DFT results

According to PBE, Na2LiSbO4 in P-6m2 (+0.5% biaxial strain in the (0001) plane) has an energy relative to the unstrained cell of 0.323 meV/atom and a mean in-plane stress, positive in tension of 0.798 GPa.